formula	case	functional	remark	¹³⁹La Fermi contact hyperfine coupling [MHz]	b(¹³⁹La) (A∥ = a_iso + 2b) [MHz]
A-La2O3	Sc-on-La substitution, charge -1, spin 1/2, about Cs symmetry, nucleus: La with 7 O at 2.32 to 2.75 Å, 3.98 Å from the atom with the most spin, mean of 2 alike	PBEsol on HSE06 geometries	hardly checked against measurements for such a metal; the cell is far too small for this state; the orbital term is left out, and may be large; the isotropic part lacks core polarization	17.0	-0.33